Simulation summary

| Compound | Symmetry | Case | Functional | Remark | Result |
|---|---|---|---|---|---|
| Co2Pt6Ni | Fmmm, #69 | neutral Pt vacancy (VPt) (next to 3 Co, 1 Ni and 8 Pt), 27 atoms per supercell | DFT (PBEsol) | - | mean density of states in a window of roughly ±0.4 eV centred on EF 1.195 states/eV per atom; near-EF spin polarization -36.92 %; net spin magnetization integrated over the cell 20.37 μB; largest single-site spin moment (m_max) 2.103 μB |
| V6Mo | R-3, #148 | (11-20)-oriented surface, 5.6 Å thick film | MACE-MPA-0 (machine-learned potential) | - | surface energy 2.9 J/m^2 |
| Co4Ni5Pt | Amm2, #38 | - | hybrid DFT (HSE06) | doubtful: it includes the strain energy of another functional's geometry | ΔHf -0.2 eV/atom |
| Sb3AsTe3 | C2/m | neutral Sb-on-As antisite, 42-atom cell | HSE12s | - | mean density of states in a window of roughly ±0.4 eV centred on EF 0.120 states/eV per atom |
| NbPtS4 | P-3m1, #164 | Sb atom occupying a S lattice site (SbS) (next to 3 Nb), 1 out of 16 | r2SCAN+D3(BJ) | - | a 3.473 angstrom; unit-cell parameter c 11.18 angstrom; ⟨d⟩ from the doped site to its 3 NNs 2.851 angstrom; change in average atomic volume 0.934 % |
| HfPt6Cu | P4/mmm, #123 | - | DFT (r2SCAN) | - | a 3.947 angstrom; unit-cell parameter c 7.833 angstrom |
| La3Zn2 | I4/mmm | (101) surface, 11.0 Å film | hybrid DFT (HSE06) | - | mean density of states in a window of roughly ±0.2 eV centred on EF 0.835 states/eV per atom |
| TiAl3Co2Cu4 | Amm2, #38 | - | DFT (PBEsol) | - | total magnetic moment per atom 0.1 Bohr magnetons per atom |
| MnRhSb | F-43m | - | PBEsol+DMFT | - | maximum long-time d-shell magnetic moment in the paramagnetic phase 3.798 μB; highest instantaneous on-site magnetic moment of the d electrons 3.921 μB |
| Sc6RhAs2 | P-62m, #189 | (10-10)-oriented surface, 12.7 Å thick film | r2SCAN+SOC | - | computed band gap 0.0 eV |
| Sr2Cu4GaSn3 | P-4m2, #115 | neutral Sn vacancy (VSn) (4-fold site), 30-site supercell, all Δμ = 0 relative to the elemental phases | PET-MAD-S 1.6 (machine-learned potential) | - | formation energy E_f 1.8 eV |
| AgCu15Al4 | P4/mmm, #123 | Cd atom occupying an Al lattice site (CdAl) (site 1 of 2), doped with 25% cadmium | r2SCAN+D4 | - | mean density of states in a window of roughly ±0.4 eV centred on EF 0.303 states/eV per atom |
| ScV2AlO6 | R3, #146 | - | DFT (r2SCAN) | doubtful: the run may have ended in a false, metastable or unconverged electronic or spin state | mean density of states in a window of roughly ±0.4 eV centred on EF 0.386 states/eV per atom; near-EF spin polarization 100 % |
| CuFe2S3 | Pnma, #62 | (010)-oriented surface, 14.4 Å thick film | hybrid DFT (HSE06) | - | computed band gap 0.0 eV |
| Fe | - | slab model of the (0001) surface, approx. thickness 8 Å, In instead of the outermost Fe | MS0 | - | mean density of states in a window of roughly ±0.2 eV centred on EF 0.560 states/eV per atom; near-EF spin polarization 10.31 %; largest single-site spin moment (m_max) 2.111 μB |
| AuIn3 | Pmmn, #59 | (001)-oriented surface, 18.1 Å thick film | DFT (r2SCAN) | - | surface energy 0.5 J/m^2 |